Simulation summary

Compound; Space group; Case; Theory; Remark; Result
cubic In₂Pt; Fm-3m, #225; -; MS-PBEl; doubtful; N(E) within ~0.4 eV of EF 0.338 states/eV per atom
orthorhombic Cu₂PtNiSr₄P₄; Imm2, #44; (001) in-plane biaxial strain of -2%; HSE06; -; "N(E) within ~0.4 eV of EF 0.199 states/eV per atom; elastic strain energy 7.499 meV per atom; mean in-plane normal stress in the tension-positive convention -3.161 GPa"
orthorhombic AlMn₂; Fmmm, #69; -; PBEsol+SOC; -; N(E) within ~0.4 eV of EF 0.808 states/eV per atom
orthorhombic Ga₂AlZn₃Y₆; Immm, #71; uniaxial strain ε = +3.6% along [001]; r2SCAN; -; "N(E) within ~0.4 eV of EF 0.574 states/eV per atom; elastic strain energy 9.846 meV per atom; uniaxial stress (tension positive) 3.832 GPa"
triclinic InAgTeSe; P1, #1; -; r2SCAN; -; "N(E) within ~0.4 eV of EF 0.284 states/eV per atom; G_Hill 19.39 GPa; VRH Young's modulus 50.79 GPa; maximum phonon frequency at Γ (simulation cell) 161.0 cm⁻¹; AgInSe₂–AgInTe₂ mixing energy (R-3m endmembers as reference) 11.84 meV per atom; VRH Poisson's ratio 0.310"
orthorhombic GaCrIr₂O₈; Immm, #71; -; r2SCAN+rVV10; -; "N(E) within ~0.4 eV of EF 0.353 states/eV per atom; electron spin polarization in an energy window around EF -4.93 %; maximum site-projected spin moment 2.457 Bohr magnetons"
orthorhombic In₃Rh₅PdGd₃; Imm2, #44; -; r2SCAN; -; "N(E) within ~0.4 eV of EF 0.527 states/eV per atom; electron spin polarization in an energy window around EF 3.96 %; maximum phonon frequency at Γ (simulation cell) 169.7 cm⁻¹; maximum site-projected spin moment 7.090 Bohr magnetons"
orthorhombic ZnMg₂Cu₃Ir₆; Cmm2, #35; -; PBEsol; doubtful: it relaxed to a cell whose proportions differ from the given one's by over 8%; "N(E) within ~0.4 eV of EF 0.722 states/eV per atom; G_Hill 96.46 GPa; VRH Young's modulus 246.0 GPa; maximum phonon frequency at Γ (simulation cell) 333.7 cm⁻¹; Ir₂CuZn–Ir₂CuMg mixing energy (P4mm endmembers as reference) -8.688 meV per atom; VRH Poisson's ratio 0.275"